a (112̄0)-oriented Ta₃TiC₄ surface in R3̄m (film thickness 6.2 Å) was studied in r2SCAN+SOC, where its density of states within about 0.2 eV of the Fermi level equals 0.422 states/eV per atom. a (0001)-oriented YbAl₂Ge₂ surface in P3̄m1 (film thickness 6.7 Å) was studied in MGGAC (remark: 4f levels left out), where its electron affinity equals 3.8 eV. Within BEEF-vdW, NiB in Pnma is found to have a density of states within about 0.2 eV of the Fermi level of 0.397 states/eV per atom. Within DFT (r2SCAN), NbPtSi in Pnma is found to have an energy of formation of -0.9 eV/atom. Within DFT (PBEsol), platinum substituting for gold (Pt(Au)) (site 1 of 2) in Pd₁₂Au₃Sb in P4/mmm (1 out of 6) is found to have a density of states within about 0.4 eV of the Fermi level of 1.159 states/eV per atom. Within DFT (PBEsol), Co2CuAg3Al4 in Amm2 is found to have a density of states within about 0.4 eV of the Fermi level of 0.782 states/eV per atom, a spin polarisation near the Fermi level of -54.53 % and a largest spin moment on one atom of 1.683 μB. CaCu₂Si in P6₃/mmc was studied in PET-OMAD-S (machine-learned potential) (remark: without LO-TO splitting), where its top optical phonon equals 349 cm-1. Ca₂Zn₃In in Cm was studied in MACE-MPA-0 (machine-learned potential), where its energy of formation equals -0.3 eV/atom.